Calculated properties

triclinic Cs$_{4}$Te$_{3}$SeS$_{2}$ (P1) (wavelength: 10600) was studied in at 10600 nm, r2SCAN carried to HSE06's gap by Miller's rule, where its largest effective NLO coefficient among phase-matching directions at 10600 nm equals 31.59 pm/V, its d_eff²/n³ for phase-matched SHG at 10600 nm equals 102.28 pm²/V², its powder d$_{eff}$ (λ = 10600 nm) equals 170.29 pm/V and its largest nonlinear optical coefficient d at 10600 nm with all waves polarised in the same direction equals 387.82 pm/V.